Calculated properties

When an N atom (in a molecule with no bond to the surface; bonded to H, C and Si) of intact adsorbed SiH2(NHtBu)2 on amorphous SiO₂ with 4.1 OH groups/nm² (coverage 0.69 per nm²) is calculated with r²SCAN+rVV10 (remark: one small patch, and a learned potential made the glass; the surface is metastable, as it has a lower form), the interatomic distance between bonded N and H atoms is 1.01 angstrom, the interatomic distance between bonded N and C atoms is 1.48 angstrom, the interatomic distance between bonded N and Si atoms is 1.71 angstrom and the Δz above the uppermost heavy atom of the adsorbate-free surface is 0.4 angstrom.
We ran r²SCAN+rVV10 on an N atom (bonded to H and 2 C, and to Al of the surface) of intact adsorbed HNMe2 on bare α-Al₂O₃ (0001) substrate (coverage 0.73 per nm²) and found that its interatomic distance between bonded N and H atoms is 1.02 angstrom, its interatomic distance between bonded N and C atoms is 1.48 angstrom, its r(N_ads–Al_surf) is 1.96 angstrom and its Δz above the uppermost heavy atom of the adsorbate-free surface is 2.3 angstrom.
When an N atom (bonded to 2 H and C, and to Ru of the surface; donating 2 H bonds to O) of intact adsorbed tBuNH2 on O(2×2)/Ru(0001) surface with hcp-site O at 1/4 ML coverage (coverage 0.99 per nm²) is calculated with r²SCAN+rVV10, the interatomic distance between bonded N and H atoms is 1.02 angstrom, the interatomic distance between bonded N and C atoms is 1.51 angstrom, the r(N_ads–Ru_surf) is 2.25 angstrom, the closest H···O contact among donated hydrogen bonds is 2.24 angstrom and the Δz above the uppermost heavy atom of the adsorbate-free surface is 1.1 angstrom.
When a surface N atom (bonded to H and 3 Ga; donating an H bond to F; 1.6 Å below the surface's top heavy atom; one of 6 alike) of GaN(10-10), with one F on each top Ga and one H on each top N is calculated with r²SCAN+rVV10, the interatomic distance between bonded N and H atoms is 1.03 angstrom, the interatomic distance between bonded N and Ga atoms is 1.94 angstrom and the H-bond distance between its own H and the accepting F atom is 2.19 angstrom.
We ran r²SCAN+rVV10 on a surface N atom (bonded to 2 H and Si; accepting an H bond from N; level with the surface's top heavy atom; one of 9 alike) of β-Si₃N₄(0001) surface with 6.0 NH₂ and 6.0 NH groups per nm² and found that its interatomic distance between bonded N and H atoms is 1.01 angstrom, its interatomic distance between bonded N and Si atoms is 1.73 angstrom and its H···A hydrogen-bond length (accepted from N) is 2.24 angstrom.
When an N atom (in C8H25N4Zr; bonded to H, 2 C and Zr; donating an H bond to O) of reacted Zr(NMe2)4 (turned into C8H25N4Zr (with H from the slab, on Hf and O)) on amorphous HfO₂ with 6.7 OH groups/nm² (coverage 0.84 per nm²) is calculated with r²SCAN+rVV10 (remark: one small patch, and a learned potential made the glass; other products may be lower), the interatomic distance between bonded N and H atoms is 1.04 angstrom, the interatomic distance between bonded N and C atoms is 1.47 angstrom, the interatomic distance between bonded N and Zr atoms is 2.37 angstrom, the H-bond distance between its own H and the accepting O atom is 1.72 angstrom and the Δz above the uppermost heavy atom of the adsorbate-free surface is 0.8 angstrom.
When a surface N atom (bonded to 2 H and Si, and to Mo of the adsorbate; 0.1 Å below the adsorbate-free surface's top heavy atom; N-Si 1.80 Å, N-adsorbate Mo 2.35 Å) beside intact adsorbed MoO2Cl2 on Si(100)(2×1) with 0.5 ML NH₂ and 0.5 ML H paired on each dimer, with NH₂ confined to one side of the row (coverage 0.85 per nm²) is calculated with r²SCAN+rVV10 (remark: at best metastable, as a reacted form is lower), the interatomic distance between bonded N and H atoms is 1.02 angstrom.
When an N atom (bonded to H and 2 Si; donating an H bond to O) of intact adsorbed SiMe3(NHSiMe3) on Ir(111)-(2×2) with 0.25 ML of O in fcc sites (coverage 0.98 per nm²) is calculated with r²SCAN+rVV10, the interatomic distance between bonded N and H atoms is 1.02 angstrom, the shortest N–Si bond length is 1.72 angstrom, the distance from N to its farthest bonded Si neighbor is 1.74 angstrom, the H-bond distance between its own H and the accepting O atom is 2.08 angstrom and the Δz above the uppermost heavy atom of the adsorbate-free surface is 2.7 angstrom.
We ran r²SCAN+rVV10 on an N atom (bonded to 3 H, and to Mo of the surface) of intact adsorbed NH3 on O(2×1)/Mo(110) with threefold-hollow adsorption at θ_O = 0.5 (coverage 0.89 per nm²) and found that its interatomic distance between bonded N and H atoms is 1.02 angstrom, its r(N_ads–Mo_surf) is 2.30 angstrom and its Δz above the uppermost heavy atom of the adsorbate-free surface is 1.2 angstrom.